First-principles data

r²SCAN predicts that ScSn<sub>2</sub> [I4<sub>1</sub>/amd, tetragonal] has a density of 6.64 g/cm^3, a formation energy ΔE<sub>cp</sub> relative to the most competing phases of -10 meV atom⁻¹, an E<sub>coh</sub> of 3.99 eV atom⁻¹ and a density of states at the Fermi level of 0.47 per eV per atom. HSE predicts that Sb<sub>4</sub>Te<sub>2</sub>S [R-3m, rhombohedral] has a density of 5.85 g/cm^3 and a formation energy ΔE<sub>cp</sub> relative to the most competing phases of 21 meV atom⁻¹. r²SCAN gives ScMn<sub>6</sub>GaGe<sub>5</sub> [P-6m2, hexagonal] a density of 7.21 g/cm^3, a formation energy ΔE<sub>cp</sub> relative to the most competing phases of 19 meV atom⁻¹, an E<sub>coh</sub> of 3.79 eV atom⁻¹ and a density of states at the Fermi level of 0.38 per eV per atom. As measured, SrO2 (I4/mmm) has a density of 4.71 g/cm³ (tetragonal, X-ray density). r²SCAN gives strontium peroxide [I4/mmm, tetragonal] a density of 4.76 g/cm^3 and an E<sub>coh</sub> of 4.58 eV atom⁻¹. r²SCAN predicts that Mg<sub>4</sub>Rh<sub>3</sub>Au [I4/mmm, tetragonal] has a density of 8.22 g/cm^3, a formation energy ΔE<sub>cp</sub> relative to the most competing phases of 1 meV atom⁻¹, an E<sub>coh</sub> of 3.87 eV atom⁻¹ and a density of states at the Fermi level of 0.33 per eV per atom. r²SCAN gives Mn2Ir3Al [Cmmm] a density of 14.33 g/cm^3, a formation energy ΔE<sub>cp</sub> relative to the most competing phases of 27 meV atom⁻¹, an E<sub>coh</sub> of 5.87 eV atom⁻¹ and a density of states at the Fermi level of 0.31 per eV per atom. r²SCAN gives Sc<sub>3</sub>MnNi<sub>8</sub> [R3m, rhombohedral] a density of 6.99 g/cm^3, a formation energy ΔE<sub>cp</sub> relative to the most competing phases of 0 meV atom⁻¹, an E<sub>coh</sub> of 4.81 eV atom⁻¹ and a density of states at the Fermi level of 0.61 per eV per atom. r2SCAN+rVV10 predicts that LiNb<sub>6</sub>Cl<sub>19</sub> [Pmma, orthorhombic] has a density of 3.38 g/cm^3, a formation energy ΔE<sub>cp</sub> relative to the most competing phases of -16 meV atom⁻¹ and an E<sub>coh</sub> of 4.28 eV atom⁻¹.